DFT results

HSE06+D3(BJ) gives BiInSb2Te6 (space group R3m, rhombohedral) a calculated smallest valence-to-conduction band gap at the same k-point of 0.656 eV.

PBEsol0 gives K6O2S (space group P-31m) (at 1.5 GPa) a calculated smallest valence-to-conduction band gap at the same k-point of 2.860 eV.

HSE06 predicts that YGaF6 (space group R-3, rhombohedral) has a calculated smallest valence-to-conduction band gap at the same k-point of 9.226 eV.

r2SCAN gives Ag4Au2TaNbS8 (space group P-4m2, tetragonal) a calculated smallest valence-to-conduction band gap at the same k-point of 1.738 eV.

HSE06 gives perovskite KZnF3 (space group Pm-3m) (+1.5% biaxial strain in the (001) plane) a calculated smallest valence-to-conduction band gap at the same k-point of 7.847 eV.

DD-RSH-CAM gives HfMo2O8 (hafnium molybdate) (space group P-3m1, trigonal) (-3.6% biaxial strain in the (0001) plane, other dimensions held) a calculated smallest valence-to-conduction band gap at the same k-point of 6.479 eV.

HSE06+D3 gives GaBNAs (space group P-6m2, hexagonal) (at 0.5 GPa) a calculated smallest valence-to-conduction band gap at the same k-point of 0.634 eV.

optB88-vdW predicts that ZnCd4SSe4 (space group Imm2, orthorhombic) (+1.5% shear strain between [100] and [010]) has a calculated smallest valence-to-conduction band gap at the same k-point of 0.555 eV.

TASK predicts that Cs2SnHgBr6 (space group R-3, rhombohedral) has a calculated smallest valence-to-conduction band gap at the same k-point of 1.393 eV.

rev-vdW-DF2 gives Rb2PdOSe (space group Imm2, orthorhombic) (+1.8% shear strain between [010] and [001]) a calculated smallest valence-to-conduction band gap at the same k-point of 1.296 eV.

vdW-DF-cx predicts that MgCd2ZnSe4 (space group Pmm2) has a calculated smallest valence-to-conduction band gap at the same k-point of 1.279 eV.

B1WC gives NaGaSe2 (space group I-42d) a calculated smallest valence-to-conduction band gap at the same k-point of 2.796 eV.

B1WC predicts that CoPS (cobalt phosphosulfide) (space group Pmn2_1, orthorhombic) has a calculated smallest valence-to-conduction band gap at the same k-point of 1.876 eV.

DD-r²SCANH gives AgGaGeS4 (AGGS) (space group I-4, tetragonal) a calculated smallest valence-to-conduction band gap at the same k-point of 3.693 eV. Measurements on AgGaGeS4 (Fdd2) find a band gap of 2.8 eV.

DD-r²SCANH gives CdSbSe3 (space group R-3) a calculated smallest valence-to-conduction band gap at the same k-point of 1.605 eV.

PBEsol predicts that MgCdSn2P4 (space group I-4, tetragonal) has a calculated smallest valence-to-conduction band gap at the same k-point of 0.853 eV.